First-principles data

compound	space group	method	formation energy per atom [eV atom⁻¹]
ScRh3B2	P-62m, hexagonal	DFT-PBEsol	-0.69
MgAl2Se2S2	R-3m, rhombohedral	r2SCAN+rVV10	-1.28
sulvanite Cu3VS4	P-43m, cubic	r2SCAN+rVV10	-0.70
La3NiCl3	Pm-3m, cubic	r2SCAN+rVV10	-1.72